Calculated properties

Ni6SnTeSe [I4mm] by r²SCAN -> shear modulus 55.5 GPa, modulus of elasticity 146 GPa, transverse contraction ratio 0.31, crystal density 8.69 g/cm3, modulus of hydrostatic compression 129 GPa, universal elastic anisotropy index 0.13
FrYS4 [P4/nbm] by r²SCAN+rVV10 -> electric field gradient (EFG) Vzz at francium nuclei -34.4 ×10²¹ V/m², quadrupole asymmetry parameter for francium 0.00, electric field gradient (EFG) Vzz at yttrium nuclei 2.12 ×10²¹ V/m², quadrupole asymmetry parameter for yttrium 0.00, electric field gradient (EFG) Vzz at sulfur nuclei 25.7 ×10²¹ V/m², quadrupole asymmetry parameter for sulfur 0.05
NbFeNi2 [I4/mmm] by r²SCAN -> unscreened Drude plasma energy 4.54 eV, lowest of the three principal unscreened plasma energies 3.94 eV, lowest-energy plasmon 15.37 eV, solar energy absorption of an opaque layer 42 %, T_vis of a 10 nm film 14 %, bandwidth of hyperbolic dispersion 0.00 eV
C10H8N2O8 [P21/c] by r²SCAN+rVV10 -> effective mass of electrons along the crystallographic a axis 0.81 mₑ, electron effective mass along the b axis 2.1 mₑ, effective electron mass along c* 5.2 mₑ
PdTeO4 [Pbcn] by HSE -> calculated bandgap energy 1.2 eV
Mg6GaSi2 [Immm] by r²SCAN -> 4s orbital population per Ga atom (occupied states) 1.7, occupied Ga 4s band centre relative to EF -6.13 eV, 4p orbital population per Ga atom (occupied states) 3.4, occupied Ga 4p band centre relative to EF -2.58 eV, 3p orbital population per Si atom (occupied states) 3.9, occupied Si 3p band centre relative to EF -3.34 eV
TlTiHF6 [P1] by r²SCAN -> formation enthalpy -2.9 eV per atom
KBeTiS3 [Cmcm] by r²SCAN -> Ti 3d PDOS at EF (states/eV/Ti atom) 0.52, S 3p PDOS at EF (states/eV/S atom) 0.023